Within HSE06, ordered Mg0.5Zn0.5BeSeS (No. 3) (remark: doubtful: it includes the strain energy of another functional's geometry) is found to have a ΔH_mix relative to MgBe2ZnSe4 (P-42m) and MgBe2ZnS4 (P-42m) of 10.45 meV/atom.